GGA-PBE run on Au3Bi2PS6 (P-3m1) (remark: doubtful) finished: mean density of states in a window of roughly ±0.4 eV centred on EF = 0.254 states/eV per atom
MACE-MPA-0 (machine-learned potential) run on Ti3VO8 (C2/m), +1.5% biaxial strain in the (100) plane finished: volume = 10.8 Å³/atom
GGA-PBE run on SiSn (P-3m1) finished: mean density of states in a window of roughly ±0.4 eV centred on EF = 0.160 states/eV per atom
AM05 run on CaHfNi2C2 (P-4m2), under biaxial strain of -3% in the (001) plane finished: mean density of states in a window of roughly ±0.2 eV centred on EF = 0.392 states/eV per atom, strain energy Es = 33.76 meV/atom, direction-averaged in-plane stress σip (positive for tension) = -13.36 GPa